Computed values

YSc2In3Se6 (C2/m, No. 12)
functional: r2SCAN with spin–orbit coupling
remark: The undoped crystal's own electrons and holes change the coefficient by 10 μV/K or more up to 10¹⁸ per cm³ at 600 K and up to 10¹⁹ at 900 K, and the second set's often at heavier doping and lower temperature too. Those values hang on the gap, and on giving electrons and holes the same relaxation time. r2SCAN usually makes a gap too narrow
intrinsic carrier density at 300 K: 3.1e+15 cm^-3
intrinsic carrier density at 600 K: 8e+17 cm^-3
intrinsic carrier density at 900 K: 6.6e+18 cm^-3

chalcopyrite silver gallium selenide (I-42d, No. 122)
functional: r²SCAN
Fröhlich α for holes: 0.54
electron Fröhlich coupling constant: 0.26